First-principles data

At the RPBE level, Co transport along the Σ9 (114) symmetric [1-10]-tilt grain boundary in face-centered cubic Cu (remark: the same calculation in r2SCAN missed its lab check) shows a migration energy of the substitutional cobalt–copper vacancy complex along [1-10] of 0.53 eV, a migration energy of the substitutional cobalt–copper vacancy complex along [22-1] of 0.61 eV, an Em^[1-10] (Co interstitial/interstitialcy) of 0.45 eV and an Em^[22-1] (Co interstitial/interstitialcy) of 0.56 eV.